* Al1 In1 Te3 [Cc]: an optimally tuned hybrid (PBE-based) tuned SR EXX fraction 33.9 %, quadratic spread of the Wannier function used to tune the functional 2.99 Å²